Computed values

BaTa2O6 in P-31m, +0.8% equibiaxial strain in (0001) / PBEsol / energy relative to the unstrained cell: 1.601 meV/atom / mean in-plane stress, positive in tension: 2.226 GPa
ZnGa2GeN4 in I-42m, +1.5% equibiaxial strain in (001) / PET-MAD-S 1.6+D3(BJ) (machine-learned potential) / energy relative to the unstrained cell: 3.788 meV/atom / mean in-plane stress, positive in tension: 3.546 GPa
LiZrRhSn in F-43m, (001) biaxial strain, ε∥ = -2.25%, ε⊥ = 0 / r2SCAN / energy relative to the unstrained cell: 18.53 meV/atom / mean in-plane stress, positive in tension: -7.794 GPa
GaAl3N2P2 in P3m1, +1.5% biaxial strain in the (0001) plane / r2SCAN / energy relative to the unstrained cell: 4.722 meV/atom / mean in-plane stress, positive in tension: 3.204 GPa
Ba4Hf3O10 in I4/mmm, under +2.25% shear between [100] and [001] / r2SCAN / energy relative to the unstrained cell: 1.564 meV/atom / shear stress: 1.438 GPa
CdZnTe2 in Pmm2, +1% equibiaxial strain in (001) / PBEsol / energy relative to the unstrained cell: 0.963 meV/atom / mean in-plane stress, positive in tension: 0.494 GPa
α-Zr2N2S, uniaxially strained by -2.4% along [0001], zero transverse strain / r2SCAN / energy relative to the unstrained cell: 7.527 meV/atom / uniaxial stress, positive in tension: -6.704 GPa
wurtzite SiC, under +4.5% shear between [11-20] and [1-100] / GFN1-xTB (tight binding) / energy relative to the unstrained cell: 9.815 meV/atom / shear stress: 6.173 GPa